Calculated properties

formula, symmetry, case, functional, remark, result, expt.
Sc2Si, "P-62m, no. 189", -, PET-MAD-S 1.6 (machine-learned potential), -, cell volume per atom 20.0 Å^3/atom, -
MoRh2Al, "I4/mmm, no. 139", -, WC, -, computed E_g 0.00 eV, -
YInAl2N4, "I-4, no. 82", +1.5% biaxial strain in the (001) plane, r2SCAN, -, unit cell dimension a 4.919 Å; c 8.773 Å; mass per unit volume 4.908 g/cm³; avg. NN distance r_NN 1.984 Å; minimum distance from Y to its nearest neighbors 2.256 Å; first-shell Y bond distance (max.) 2.256 Å, -
BaAgSiGe2, "I4mm, no. 107", -, HSE06, -, computed E_g 0.00 eV, -
InAlO3, "R3m, no. 160", at 6 GPa, r2SCAN, -, cell volume per atom 10.6 Å^3/atom, -
ordered Si0.5Ge0.125Sn0.375, "R3m, no. 160", -1% biaxial strain in the (0001) plane, PBEsol, -, density of electronic states g(E) within roughly 0.2 eV on either side of the Fermi level 0.213 states/eV per atom; strain energy 2.073 meV per atom; ⟨σ_∥⟩ (tension positive) -1.205 GPa, -
4H-SnS2, "P63mc, no. 186", +1% biaxial strain in the (0001) plane, r2SCAN+D3(BJ), -, computed minimum direct energy gap 1.870 eV, "unstrained SnS2 (CdI2 type, P-3m1): smallest direct gap 2.88 eV (single crystal, forbidden direct transitions, optical absorption)"
PdAu3, "I4/mmm, no. 139", -, LDA, doubtful, mean Fermi velocity ⟨v_F⟩ 9.467 10⁵ m/s, -
AuAgIn, "F-43m, no. 216", -, r2SCAN, -, cell volume per atom 22.2 Å^3/atom, -
LiAuCl2, "I-42d, no. 122", -, r2SCAN, -, E_f -0.99 eV per atom, -
In3AsO4, "P63, no. 173", -, HSE06, -, computed E_g 1.84 eV, -
IrCuZnAl, "I-4m2, no. 119", -, PET-OMAD-S (machine-learned potential), without LO-TO splitting, ω_max(Γ) 300 cm^-1, -